Simulation summary

monoclinic hafnium(IV) oxide, substitutional titanium on the hafnium site neighboring the lithium interstitial, net spin 0 μB at charge +1 and 1 μB at charge 0 | DD-r2SCAN (remark: the host also self-traps holes; such values missed their lab check) | vertical emission energy if radiative (hole capture at charge 0) 2.63 eV | vertical photoionization energy (hole release from charge +1) 4.84 eV
zinc-blende carborundum, substitutional cobalt on the silicon site, net spin 4 μB at charge -1 and 3 μB at charge -2 | HISS (remark: the spin is unsure; such values missed their lab check) | vertical emission energy if radiative (electron capture at charge -1) 0.41 eV | vertical photoionization energy (electron release from charge -2) 0.99 eV | vertical emission energy if radiative (hole capture at charge -2) 1.76 eV | vertical photoionization energy (hole release from charge -1) 2.34 eV